DFT results

| Formula | Case | Theory | Remark | Center-of-mass height h_COM measured from the sheet midplane [angstrom] | in-plane distance from the molecule's centre of mass to the defect centre [angstrom] | Bader charge of the molecule's atoms together [e] | Shortest contact distance d_min from O in the molecule to C in the sheet [angstrom] | O-O distance between the molecule's formerly bonded atoms [Å] | Maximum atomic displacement in the sheet [angstrom] |
|---|---|---|---|---|---|---|---|---|---|
| one O2 molecule on free-standing graphene with a divacancy | dissociated and chemisorbed | r2SCAN+rVV10 | bonds of the sheet break open; one such state, which may not be the lowest | 0.00 | 0.00 | -2.27 | 1.38 | 2.268 | 0.44 |